DFT results

| formula | space group | method | weighted surface energy ⟨γ⟩ from the Wulff construction (slabs optimised with an ML potential, not with DFT) [J m-2] | area fraction of the dominant facet family in the Wulff shape (MLIP-relaxed slabs, no DFT relaxation) [%] | equilibrium crystal shape (ECS) flatness (slabs relaxed by ML potential, not DFT) | elongation of the Wulff construction from slabs optimized with a machine learning interatomic potential but not with DFT | sphericity Ψ of the Wulff construction from slabs optimized with a machine-learned interatomic potential and not with DFT |
|---|---|---|---|---|---|---|---|
| AgCu5Li11NaSn6 | #156 | a learned potential, on slabs that it relaxed and DFT didn't | 0.67 | 49 | 1.56 | 1 | 0.84 |
| KO5PdRbTe | #59 | a learned potential, on slabs that it relaxed and DFT didn't | 0.68 | 41 | 1.33 | 1.95 | 0.83 |